| Compound | Symmetry | Case | Functional | Remark | Result |
|---|---|---|---|---|---|
| amorphous In-Ga-Zn-O (In:Ga:Zn = 2:2:1) | - | Ga atom (bonded to 4 O; 3.28 Å from the defect) at interstitial H (charge -1; as H on metal; nearest metals Ga at 1.8 Å, Zn at 1.9 Å, In at 2.0 Å, Ga at 3.3 Å and Zn at 3.7 Å) | DFT (r2SCAN) | not checked against measurements; a learned potential made the glass; usually not the lowest form at this charge; without the cell's charged background, about 0.2 eV higher per unit of positive charge; with the core hole its sign may differ | initial-state gallium 1s core-electron binding energy minus its mean value in the film without defects 0.21 eV; Ga 1s BE shift (initial state only, same atom, defective minus pristine) 0.10 eV |
| diamond cubic Si | Fd-3m | Pt on Si's site next to interstitial H, charge 0, spin 1/2, about Cs symmetry, nucleus: Si with 4 Si at 2.33 to 2.36 Å, 3.91 Å from the atom with the most spin, mean of 2 alike | DD-PBE0 on HSE06 geometries | - | spin-up minus spin-down electron count in the atom's Voronoi cell 0.037 electrons |
| Zn and Ti co-doped wurtzite AlN (16.7% and 16.7% of cation sites, respectively) | - | stress-free, one quasi-random Al32Zn8Ti8N48 cell, single domain | DFT (r2SCAN) | not checked against measurements | elastic constant C11 339 GPa; elastic constant C12 140 GPa; elastic constant C13 119 GPa; elastic constant C33 298 GPa; elastic constant C44 97 GPa |
| single Mo atom on freestanding pristine monolayer 1T-ZrS2 | - | - | HSE06+rVV10 on r²SCAN+rVV10 geometries | the same calculation in r2SCAN+rVV10 missed its lab check; may not be converged | E_bind at the most favourable binding site, free-atom reference, positive when bound 3.51 eV; transition-state energy for penetration relative to the free atom -0.84 eV |
| amorphous ZrO2 | - | reaction Zr-O + H2 → Zr-H + H-O of one molecule with one Zr-O bond, at one 2.16 Å bond picked for a low product, with the attacked Zr bonded to 6 O, and the leaving O to 3 Zr at angles of 101° and 102° to the bond | PBE0-D3(BJ) on r²SCAN+rVV10 geometries | barely checked against measurements; a learned potential made the glass; other bonds change too; probably about 0.2 eV too low, to judge by coupled cluster on molecules; the search is unsure in glasses with a metal; the attacked bond doesn't fully break; includes a lasting rearrangement of the glass | ETS (vs. free gas + empty glass) 0.96 eV |
| Ca:HfO2 in the non-polar Pbcn phase, with Ca on 3.12% of cation sites and compensating V_O on 1.56% of O sites | - | clamped to the polar phase's (001) plane at -3% biaxial strain, in its own lowest orientation, one quasi-random Hf31CaO63 cell | HSE06 on r²SCAN+rVV10 geometries | not checked against measurements | highest occupied energy level vs. that of the ferroelectric Pca2_1 film, aligned on the anions -0.31 eV; conduction-band-minimum shift from the polar Pca21 film's value, anion-aligned -0.34 eV |
| copper dialuminide | No. 140 | S_i, under 1 bar of S2, if no compound forms | r²SCAN+rVV10 on rescaled r²SCAN geometries | not checked against measurements | common logarithm of the equilibrium S-to-host atom ratio in solid solution at 400 °C -3.1; common logarithm of the equilibrium S-to-host atom ratio in solid solution at 800 °C -3.9 |
| surface-fluorinated bixbyite Y2O3(111) (F coverage: 3.1 atoms/nm²) | - | reaction Y(HCOO)* + 2 F* → Y vacancy + YF2(HCOO)(g) at a top Y atom (originally bonded to 3 O and 3 F), 1.94 nm² cell | ωB97M-V//r²SCAN+rVV10 | not checked against measurements; a state may be metastable | desorption energy of the volatile etch product 8.45 eV |
| single iridium adatom at an A-type step, with its square microfacet, on Ru(0001) | - | - | DFT-PBEsol | - | distance to the nearest Ru atom at the step's foot 2.49 Å; Bader charge at the step's foot -0.34 e; size of the Hirshfeld local spin moment at the step foot 0.00 μB |
| threefold-coordinated As with a dangling bond, bonded to one As, one Ga and one In, near the interface of Al2O3 on the As-terminated In0.5Ga0.5As(001) surface | - | 1.4 Å into the In0.5Ga0.5As from interface 2, the lower As-terminated (001) face of In0.5Ga0.5As against Al2O3, total charge 0, reaction: As-H → bare As + H in a nearby bond | RPBE | one path at one site in one model; the bonds that change differ from those named; not checked against measurements | energy of the transition state relative to the neutral passivated site alone 0.71 eV; energy of the final state relative to the neutral passivated site alone -0.51 eV |
| Ti replacing Al at the 180° (11-20) DW in wurtzite-phase AlN | - | the armchair inversion boundary, charge +1, one defect per 107 Å² of wall, wall moving held flat | HSE06 on r²SCAN+rVV10 geometries | not checked against measurements | Eb of the pristine domain wall (same wall area) 2.017 eV |
| methylated amorphous SiO2 (a model of SiOCH), with 2.8 Si-CH3 and 1.4 OH per nm² | - | reaction O-H* + Ru(EtCp)(dmpd) → O-Ru(EtCp)* + Hdmpd (Ru(EtCp)(dmpd) = (2,4-dimethylpentadienyl)(ethylcyclopentadienyl)ruthenium) at a full inhibitor layer of (dimethylamino)trimethylsilane (bound by SiMe3(NMe2) + H* → SiC3H9* + C2H7N; 0.7 per nm²), 1.45 nm² cell | HSE06-D3(BJ)//r²SCAN+rVV10 | not checked against measurements; one patch of a glass that a learned potential made; the slab may have a lower form; the top may be a constrained point on the way into the layer | ETS relative to the separated reactants 1.07 eV; shift of the transition-state energy by the inhibitor, inhibited less uninhibited surface, each at its best site 0.74 eV |
| Si0.5Ge0.5(100) (2×1) reconstruction with one Cl on each atom of the dimers | - | etch step (*Si)SiCl3 → *SiCl + SiCl2(g) (SiCl2 leaving; once the site has reacted with 2 Cl2), 1.22 nm² cell | rev-vdW-DF2//r²SCAN+rVV10 | r2SCAN+rVV10 missed its lab check on desorption; includes the strain of a crowded layer; one random arrangement of the alloy | energy of reaction with the products at infinite separation 0.73 eV |
| amorphous In-Ga-Zn-O (In:Ga:Zn = 10:1:1) | - | In atom (bonded to 6 O; 3.07 Å from the defect) at interstitial H (charge +1; as a hydroxyl; nearest metals In at 2.6 Å, In at 2.6 Å, In at 3.0 Å, In at 3.1 Å and In at 3.2 Å) | DFT (r2SCAN) | not checked against measurements; a learned potential made the glass; includes a lasting rearrangement of the glass; without the cell's charged background, about 0.2 eV higher per unit of positive charge; with the core hole its sign may differ | initial-state indium 1s core-electron binding energy minus its mean value in the film without defects 0.05 eV; In 1s BE shift (initial state only, same atom, defective minus pristine) -0.23 eV |
| amorphous SiBCN with 8% H (modelled as Si28B24N54C8H10) | - | one He atom, at one cell's lowest site, centred 3.03 Å from the nearest atom of the undisturbed glass, closest contact He to H 3.03 Å, at rest | r²SCAN+rVV10 | the glass is a bond-switching model | maximum guest harmonic frequency in the frozen-host approximation 110 cm-1 |
| zirconium nitride | No. 225 | vacancies created by randomly removing N atoms, 12.0 per 100 lattice sites, or 24% of the N sites | r²SCAN on PBEsol geometries | - | approximate Zr share of the projected DOS at the Fermi level 88 %; approximate N share of the projected DOS at the Fermi level 12 % |